Computed values

PBEsol ΔSCF on r²SCAN+rVV10 geometries run on Ru(0001), with a quarter layer of O in hcp hollows (2×2), Cl atom (bonded to Ti, and to 3 Ru of the surface) of intact adsorbed TiCl4, coverage 0.99 per nm² (remark: its lab check passed, but had no case like this; partly dissociated, with a bond stretched by over 18%; at best metastable, as a reacted form is lower; a bond of the surface opens) finished: EB(Cl 2p3/2) (EF = 0, calibrated to one experimental line) = 198.96 eV